{"compound": "TiRhCo2", "space_group": "No. 123", "system": "neutral Ti-on-Rh antisite defect (Ti_Rh), 32-atom cell", "method": "r²SCAN", "mean outward shift of the defect site's first shell of neighbours [Å]": 0.018, "largest shift of a host atom [Å]": 0.115}
{"compound": "YCo4Ga8", "space_group": "No. 139", "system": "neutral Ga vacancy (V_Ga) (14-fold site), 26-atom cell, from the pure elements", "method": "HSE06", "remark": "doubtful: it includes the strain energy of another functional's geometry", "formation energy [eV]": 1.2}
{"compound": "RhPd7", "space_group": "No. 225", "method": "GGA-PBEsol", "density of states within about 0.4 eV of the Fermi level [states/eV per atom]": 1.692}
{"compound": "CaO4Cl2", "space_group": "No. 68", "system": "2D form, 2 layers", "method": "HISS", "remark": "doubtful", "hole mass (harmonic mean over directions) [m_e]": 6.428}